Relaxed structures from a DFT study of Ni (Fm-3m); in shear on (110) along [001]

They can include metastable forms, forms that only their symmetry keeps from distorting, and reference structures, such as a clean host or a free molecule. Many lattices were held, and may come from another functional.

The crystal (Ni, net moment 0.6 μB), relaxed in PBEsol with its shear strain held at 1.4% and its other strains free:
{"group": "C2/m", "cell": {"a": 4.216, "b": 2.45, "c": 2.45, "beta": 124.73}, "sites": [["Ni", "2a", 0, 0, 0]]}

The crystal (Ni, net moment 0.6 μB), relaxed in PBEsol with its shear strain held at 3.5% and its other strains free:
{"group": "C2/m", "cell": {"a": 4.177, "b": 2.45, "c": 2.451, "beta": 123.91}, "sites": [["Ni", "2a", 0, 0, 0]]}

The crystal (Ni, net moment 0.6 μB), relaxed in PBEsol with its shear strain held at 7% and its other strains free:
{"group": "C2/m", "cell": {"a": 4.116, "b": 2.452, "c": 2.456, "beta": 122.54}, "sites": [["Ni", "2a", 0, 0, 0]]}

The crystal (Ni, net moment 0.6 μB), relaxed in PBEsol with its shear strain held at 10.5% and its other strains free:
{"group": "C2/m", "cell": {"a": 4.058, "b": 2.454, "c": 2.464, "beta": 121.16}, "sites": [["Ni", "2a", 0, 0, 0]]}

The crystal (Ni, net moment 0.6 μB), relaxed in PBEsol with its shear strain held at 14% and its other strains free:
{"group": "C2/m", "cell": {"a": 4.007, "b": 2.457, "c": 2.475, "beta": 119.75}, "sites": [["Ni", "2a", 0, 0, 0]]}

The crystal (Ni, net moment 0.6 μB), relaxed in PBEsol with its shear strain held at 17.5% and its other strains free:
{"group": "C2/m", "cell": {"a": 3.96, "b": 2.459, "c": 2.49, "beta": 118.36}, "sites": [["Ni", "2a", 0, 0, 0]]}

The crystal (Ni, net moment 0.6 μB), relaxed in PBEsol with its shear strain held at 21% and its other strains free:
{"group": "C2/m", "cell": {"a": 3.918, "b": 2.463, "c": 2.508, "beta": 116.96}, "sites": [["Ni", "2a", 0, 0, 0]]}

The crystal (Ni, net moment 0.6 μB), relaxed in PBEsol with its shear strain held at 24.5% and its other strains free:
{"group": "C2/m", "cell": {"a": 3.879, "b": 2.467, "c": 2.529, "beta": 115.55}, "sites": [["Ni", "2a", 0, 0, 0]]}

The crystal (Ni, net moment 0.6 μB), relaxed in PBEsol with its shear strain held at 28% and its other strains free:
{"group": "C2/m", "cell": {"a": 3.848, "b": 2.471, "c": 2.549, "beta": 114.02}, "sites": [["Ni", "2a", 0, 0, 0]]}

The crystal (Ni, net moment 0.6 μB), relaxed in PBEsol with its shear strain held at 35% and its other strains free:
{"group": "C2/m", "cell": {"a": 3.873, "b": 2.439, "c": 2.51, "beta": 107.55}, "sites": [["Ni", "2a", 0, 0, 0]]}

The crystal (Ni, net moment 0.6 μB), relaxed in PBEsol with its shear strain held at 33.25% and its other strains free:
{"group": "C2/m", "cell": {"a": 3.843, "b": 2.457, "c": 2.543, "beta": 110.15}, "sites": [["Ni", "2a", 0, 0, 0]]}

The crystal (Ni, net moment 0.6 μB), relaxed in PBEsol with its shear strain held at 32.37% and its other strains free:
{"group": "C2/m", "cell": {"a": 3.838, "b": 2.462, "c": 2.55, "beta": 111.05}, "sites": [["Ni", "2a", 0, 0, 0]]}

The crystal (Ni, net moment 0.6 μB), relaxed in PBEsol with its shear strain held at 31.5% and its other strains free:
{"group": "C2/m", "cell": {"a": 3.837, "b": 2.465, "c": 2.551, "beta": 111.71}, "sites": [["Ni", "2a", 0, 0, 0]]}

The crystal (Ni, net moment 0.6 μB), relaxed in PBEsol with its shear strain held at 30.05% and its other strains free:
{"group": "C2/m", "cell": {"a": 3.839, "b": 2.468, "c": 2.551, "beta": 112.73}, "sites": [["Ni", "2a", 0, 0, 0]]}

The crystal (Ni, net moment 0.7 μB), relaxed in r2SCAN with its shear strain held at 1.4% and its other strains free:
{"group": "C2/m", "cell": {"a": 4.229, "b": 2.458, "c": 2.458, "beta": 124.73}, "sites": [["Ni", "2a", 0, 0, 0]]}

The crystal (Ni, net moment 0.7 μB), relaxed in r2SCAN with its shear strain held at 3.5% and its other strains free:
{"group": "C2/m", "cell": {"a": 4.19, "b": 2.458, "c": 2.459, "beta": 123.92}, "sites": [["Ni", "2a", 0, 0, 0]]}

The crystal (Ni, net moment 0.7 μB), relaxed in r2SCAN with its shear strain held at 7% and its other strains free:
{"group": "C2/m", "cell": {"a": 4.128, "b": 2.459, "c": 2.464, "beta": 122.55}, "sites": [["Ni", "2a", 0, 0, 0]]}

The crystal (Ni, net moment 0.7 μB), relaxed in r2SCAN with its shear strain held at 10.5% and its other strains free:
{"group": "C2/m", "cell": {"a": 4.072, "b": 2.461, "c": 2.473, "beta": 121.17}, "sites": [["Ni", "2a", 0, 0, 0]]}

The crystal (Ni, net moment 0.7 μB), relaxed in r2SCAN with its shear strain held at 14% and its other strains free:
{"group": "C2/m", "cell": {"a": 4.02, "b": 2.464, "c": 2.486, "beta": 119.81}, "sites": [["Ni", "2a", 0, 0, 0]]}

The crystal (Ni, net moment 0.7 μB), relaxed in r2SCAN with its shear strain held at 17.5% and its other strains free:
{"group": "C2/m", "cell": {"a": 3.971, "b": 2.468, "c": 2.502, "beta": 118.46}, "sites": [["Ni", "2a", 0, 0, 0]]}

The crystal (Ni, net moment 0.7 μB), relaxed in r2SCAN with its shear strain held at 21% and its other strains free:
{"group": "C2/m", "cell": {"a": 3.929, "b": 2.472, "c": 2.521, "beta": 117.09}, "sites": [["Ni", "2a", 0, 0, 0]]}

The crystal (Ni, net moment 0.7 μB), relaxed in r2SCAN with its shear strain held at 24.5% and its other strains free:
{"group": "C2/m", "cell": {"a": 3.894, "b": 2.476, "c": 2.542, "beta": 115.65}, "sites": [["Ni", "2a", 0, 0, 0]]}

The crystal (Ni, net moment 0.7 μB), relaxed in r2SCAN with its shear strain held at 28% and its other strains free:
{"group": "C2/m", "cell": {"a": 3.866, "b": 2.478, "c": 2.565, "beta": 114.16}, "sites": [["Ni", "2a", 0, 0, 0]]}

The crystal (Ni, net moment 0.7 μB), relaxed in r2SCAN with its shear strain held at 35% and its other strains free:
{"group": "C2/m", "cell": {"a": 3.842, "b": 2.471, "c": 2.577, "beta": 109.71}, "sites": [["Ni", "2a", 0, 0, 0]]}

The crystal (Ni, net moment 0.7 μB), relaxed in r2SCAN with its shear strain held at 31.5% and its other strains free:
{"group": "C2/m", "cell": {"a": 3.843, "b": 2.479, "c": 2.581, "beta": 112.38}, "sites": [["Ni", "2a", 0, 0, 0]]}

The crystal (Ni, net moment 0.7 μB), relaxed in r2SCAN with its shear strain held at 33.25% and its other strains free:
{"group": "C2/m", "cell": {"a": 3.841, "b": 2.476, "c": 2.582, "beta": 111.18}, "sites": [["Ni", "2a", 0, 0, 0]]}

The crystal (Ni, net moment 0.7 μB), relaxed in RPBE with its shear strain held at 1.4% and its other strains free:
{"group": "C2/m", "cell": {"a": 4.324, "b": 2.513, "c": 2.513, "beta": 124.73}, "sites": [["Ni", "2a", 0, 0, 0]]}

The crystal (Ni, net moment 0.7 μB), relaxed in RPBE with its shear strain held at 3.5% and its other strains free:
{"group": "C2/m", "cell": {"a": 4.283, "b": 2.513, "c": 2.515, "beta": 123.92}, "sites": [["Ni", "2a", 0, 0, 0]]}

The crystal (Ni, net moment 0.7 μB), relaxed in RPBE with its shear strain held at 7% and its other strains free:
{"group": "C2/m", "cell": {"a": 4.22, "b": 2.515, "c": 2.519, "beta": 122.56}, "sites": [["Ni", "2a", 0, 0, 0]]}

The crystal (Ni, net moment 0.7 μB), relaxed in RPBE with its shear strain held at 10.5% and its other strains free:
{"group": "C2/m", "cell": {"a": 4.163, "b": 2.516, "c": 2.528, "beta": 121.15}, "sites": [["Ni", "2a", 0, 0, 0]]}

The crystal (Ni, net moment 0.7 μB), relaxed in RPBE with its shear strain held at 14% and its other strains free:
{"group": "C2/m", "cell": {"a": 4.112, "b": 2.518, "c": 2.539, "beta": 119.73}, "sites": [["Ni", "2a", 0, 0, 0]]}

The crystal (Ni, net moment 0.7 μB), relaxed in RPBE with its shear strain held at 17.5% and its other strains free:
{"group": "C2/m", "cell": {"a": 4.066, "b": 2.521, "c": 2.554, "beta": 118.32}, "sites": [["Ni", "2a", 0, 0, 0]]}

The crystal (Ni, net moment 0.7 μB), relaxed in RPBE with its shear strain held at 21% and its other strains free:
{"group": "C2/m", "cell": {"a": 4.025, "b": 2.525, "c": 2.573, "beta": 116.9}, "sites": [["Ni", "2a", 0, 0, 0]]}

The crystal (Ni, net moment 0.6 μB), relaxed in RPBE with its shear strain held at 24.5% and its other strains free:
{"group": "C2/m", "cell": {"a": 3.986, "b": 2.528, "c": 2.594, "beta": 115.48}, "sites": [["Ni", "2a", 0, 0, 0]]}

The crystal (Ni, net moment 0.6 μB), relaxed in RPBE with its shear strain held at 31.5% and its other strains free:
{"group": "C2/m", "cell": {"a": 3.947, "b": 2.524, "c": 2.617, "beta": 111.59}, "sites": [["Ni", "2a", 0, 0, 0]]}

The crystal (Ni, net moment 0.7 μB), relaxed in RPBE with its shear strain held at 35% and its other strains free:
{"group": "C2/m", "cell": {"a": 3.971, "b": 2.506, "c": 2.591, "beta": 108.01}, "sites": [["Ni", "2a", 0, 0, 0]]}

The crystal (Ni, net moment 0.6 μB), relaxed in RPBE with its shear strain held at 29.4% and its other strains free:
{"group": "C2/m", "cell": {"a": 3.953, "b": 2.527, "c": 2.615, "beta": 112.97}, "sites": [["Ni", "2a", 0, 0, 0]]}

The crystal (Ni, net moment 0.6 μB), relaxed in RPBE with its shear strain held at 28% and its other strains free:
{"group": "C2/m", "cell": {"a": 3.96, "b": 2.528, "c": 2.61, "beta": 113.76}, "sites": [["Ni", "2a", 0, 0, 0]]}
